First-principles data

[DFT (PBEsol)] ordered Ta0.5Nb0.5Sb (Imm2): E_form = -0.11 eV atom⁻¹